| compound | system | functional | remark | result |
|---|---|---|---|---|
| gaseous Ge(OMe)4 | name: tetramethoxygermane | G0W0@ωB97X-D3(BJ)//ωB97X-D3(BJ) | not checked against measurements | binding energy of the occupied level numbered 10 from the HOMO, degenerate sets counted once 22.3 eV; binding energy of the occupied level numbered 11 from the HOMO, degenerate sets counted once 22.8 eV; binding energy of the occupied level numbered 12 from the HOMO, degenerate sets counted once 30.7 eV; binding energy of the occupied level numbered 13 from the HOMO, degenerate sets counted once 31.6 eV |
| gaseous EtCHO | name: propanal | G0W0@ωB97X-D3(BJ)//ωB97X-D3(BJ) | not checked against measurements | binding energy of the occupied level numbered 10 from the HOMO, degenerate sets counted once 22.2 eV; binding energy of the occupied level numbered 11 from the HOMO, degenerate sets counted once 25.3 eV; binding energy of the occupied level numbered 12 from the HOMO, degenerate sets counted once 32.5 eV |